Calculated properties

Q: What does ωB97M-V/SMD//B3LYP-D4 with 12 explicit outer waters give for aqueous [WOF(OH)4]²⁻ (octahedral, doublet)?
A: The combined IAO charge of all outer-sphere H2O molecules is -0.61 e.

Task: estimate the ωB97M-V/SMD//B3LYP-D4 with 12 explicit outer waters result for aqueous [Hf(C6H4O2)(OH)(H2O)4]⁺ (pentagonal bipyramidal, singlet, ligand bound by 2 phenolic O; ligand, in any protonation state: catecholate).
Answer: combined IAO charge of all outer-sphere H2O molecules 0.28 e

Task: estimate the ωB97M-V/SMD//B3LYP-D4 with 12 explicit outer waters result for the aqueous [Rh(NH3)2(H2O)4]³⁺ ion (octahedral, singlet).
Answer: combined IAO charge of all outer-sphere H2O molecules 0.71 e

Task: estimate the ωB97M-V/SMD//B3LYP-D4 with 12 explicit outer waters result for aqueous [Ge(C6H4O2)2(OH)(H2O)]⁻ (octahedral, singlet, ligand bound by 4 phenolic O; ligand, in any protonation state: catecholate).
Answer: combined IAO charge of all outer-sphere H2O molecules -0.17 e

Q: What does ωB97M-V/SMD//B3LYP-D4 with 12 explicit outer waters give for [Ge(H3SiO4)(H2O)2]+ (solvent: water) (trigonal pyramidal, singlet, ligand bound by 1 O, protonated at O ×3; ligand, in any protonation state: silicate) (remark: a structure keeps a stray imaginary mode)?
A: The combined IAO charge of all outer-sphere H2O molecules is 0.47 e.

Task: estimate the ωB97M-V/SMD//B3LYP-D4 with 12 explicit outer waters result for [Pd(C2H4NO2)2](aq) (square planar, singlet, ligand bound by 2 amine N and 2 carboxyl O; ligand, in any protonation state: glycinate).
Answer: combined IAO charge of all outer-sphere H2O molecules -0.18 e

Q: What does ωB97M-V/SMD//B3LYP-D4 with 12 explicit outer waters give for [Sc(C2H4NO2)(OH)(H2O)4]+ (solvent: water) (pentagonal bipyramidal, singlet, ligand bound by 1 amine N and 1 carboxyl O; ligand, in any protonation state: glycinate)?
A: The combined IAO charge of all outer-sphere H2O molecules is 0.36 e.

Q: What does ωB97M-V/SMD//B3LYP-D4 with 12 explicit outer waters give for the [WO2(C2H4NO2)(OH)2]⁻ anion in water (octahedral, singlet, ligand bound by 1 O on N and 1 carbonyl O, protonated at amide N; ligand, in any protonation state: acetohydroxamate)?
A: The combined IAO charge of all outer-sphere H2O molecules is -0.22 e.

Task: estimate the ωB97M-V/SMD//B3LYP-D4 with 12 explicit outer waters result for the aqueous [Fe(C6H15NO3)(H2O)5]³⁺ ion (octahedral, sextet, ligand bound by 1 alcohol O, protonated at alcohol O ×2 and amine N; ligand, in any protonation state: triethanolamine).
Answer: combined IAO charge of all outer-sphere H2O molecules 0.56 e

Task: estimate the ωB97M-V/SMD//B3LYP-D4 with 12 explicit outer waters result for aqueous [Ge(C6H5O)(OH)4]⁻ (trigonal bipyramidal, singlet, ligand bound by 1 phenolic O; ligand, in any protonation state: phenolate).
Answer: combined IAO charge of all outer-sphere H2O molecules -0.31 e

Task: estimate the ωB97M-V/SMD//B3LYP-D4 with 12 explicit outer waters result for aqueous [Pb(C6H6O7)(H2O)5] (pentagonal pyramidal, singlet, ligand bound by 1 carboxyl O, protonated at alcohol O and carboxyl O; ligand, in any protonation state: citrate).
Answer: combined IAO charge of all outer-sphere H2O molecules -0.14 e

Q: What does ωB97M-V/SMD//B3LYP-D4 with 12 explicit outer waters give for [Te(C2H3O2)(OH)3(H2O)2](aq) (octahedral, singlet, ligand bound by 1 carboxyl O; ligand, in any protonation state: acetate)?
A: The combined IAO charge of all outer-sphere H2O molecules is 0.05 e.